Simulation summary

HSE06 gives Cr4Fe9Mg3O24 in P1 a bandgap calculated with the HSE06 hybrid functional of 2.10 eV. HSE06 predicts that Li2AgF4 in I4/mmm has a bandgap calculated with the HSE06 hybrid functional of 2.03 eV. HSE06 predicts that RhAlS3 in R3c has a bandgap calculated with the HSE06 hybrid functional of 1.62 eV. HSE06 gives RuTcBr6 in P-31m a bandgap calculated with the HSE06 hybrid functional of 1.32 eV.